[r²SCAN+rVV10] monolayer α-In₂Se₃ (tetrahedral side down) sliding over monolayer α-In₂Se₃ (tetrahedral side up) from the AcBbA BcCaB to the AcBbA CaAbC configuration, biaxial strain ε = -2%, site order: bottom to top, uppercase = anion (remark: this method missed its lab check; a layer's own planes slip at some shifts, so it may keep its form only by symmetry): width of a shear domain wall in the Frenkel–Kontorova model = 3.91 nm